gallium monoarsenide (GaAs) (space group F-43m), substitutional As on the Ga site at the Ga-core 90° Shockley partial, Burgers vector 1/6⟨112⟩, line along ⟨110⟩, glide plane (111), core structure: glide set, with the double-period reconstruction, one defect per 16.0 Å of line by r²SCAN => nearest-neighbour distance of As in the bulk, charge state +1 2.55 angstrom, Lowdin charge of As, bulk defect in charge state +1 0.22 e, Hirshfeld magnetic moment of As in the bulk in charge state +1 0.07 Bohr magnetons
SiC (space group P63mc), As on Si's site at the C core of the basal 90° Shockley partial, 4H polytype, Burgers vector 1/3⟨1-100⟩, line along ⟨11-20⟩, glide plane (0001), core structure: glide set, with the double-period reconstruction, one defect per 12.3 Å of line by r²SCAN => nearest-neighbor distance of As at the dislocation core, charge state +1 1.89 angstrom, q_Löwdin(As) at the dislocation core, defect charge q = +1 1.10 e, distance of the lowest-energy site from the dislocation core centre, charge state +1 0.8 angstrom, excess Voronoi volume, in the undecorated dislocation core, of the lowest-energy site for defect charge +1 3.0 %